Simulation summary

formula; symmetry; case; functional; remark; result
Ba3Ag4Sn2; C2/m; (010)-oriented surface, film thickness 7.2 Å; HSE06 hybrid DFT; doubtful: it includes the strain energy of another functional's geometry; surface formation energy 0.63 J/m^2
LaCmCl6; P-6; -; MS0; -; enthalpy of formation -2.44 eV atom⁻¹
Pb5SSe2Te2; Imm2; -; r2SCAN meta-GGA; -; hole effective mass m_h* harmonically averaged over directions 0.131 mₑ
PtNiGe2; P21/m; (010)-oriented surface, film thickness 9.0 Å; DFT (PBEsol); -; work function φ 4.86 eV
LaScRhSi2; I-4m2; Sn_Si, substituted fraction x = 1/10; r2SCAN meta-GGA; -; ΔE_sub 0.56 eV
Rb3LuF6; C2/m; (010)-oriented surface, film thickness 6.6 Å; DFT (PBEsol); -; ionization energy 6.17 eV
Mg2Sc2Ag3; R-3m; (0001)-oriented surface, film thickness 14.2 Å; rMS-RPBEl; -; DOS within ~0.2 eV of E_F 0.666 states/eV per atom
Cs2Tl3Cl5; C2/m; (010)-oriented surface, film thickness 9.1 Å; r2SCAN meta-GGA; -; E_vac − E_CBM 1.14 eV
Hf2ZrSeTe5; P3m1; Y_Hf (next to 3 Se and 3 Te), 25% Y-doped; HSE06+D3(BJ); -; DOS within ~0.4 eV of E_F 0.209 states/eV per atom
SrEuMg2Bi4; Cmcm; -; WC; doubtful: it includes the strain energy of another functional's geometry; formation energy referenced to the I4/mmm phases of EuMgBi2 and SrMgBi2 4.640 meV/atom
YScIr6B; F-43m; -; HSE06 hybrid DFT; -; "aggregate compressional wave velocity V_P 5.289 km/s; polycrystalline transverse sound velocity 2.995 km/s; Debye temperature Θ_D from the average sound velocity 405.5 K"
BaZn2GeSi; I4mm; La substituting for Ba, 1 in 5; HSE06 hybrid DFT; -; ΔE_sub -0.34 eV
Ta6Nb5; C2/m; (001)-oriented surface, film thickness 18.5 Å; vdW-DF3-opt1; doubtful: it includes the strain energy of another functional's geometry; surface formation energy 2.84 J/m^2
Ti7C2N5; C2/m; -; DFT (PBEsol); -; enthalpy of formation -1.68 eV atom⁻¹
Hf2Zr2VN5; R-3m; -; r2SCAN meta-GGA; "not the ground state; doubtful"; "unit-cell edge length a 3.184 Å; lattice parameter c 38.41 Å"
InGa5BAs7; R3m; Cd_In, substituted fraction x = 1/4; N12; doubtful: the moment doesn't fit the electron count, so bands are partly filled on this k-mesh; calculated electronic gap between occupied and empty levels 0.000 eV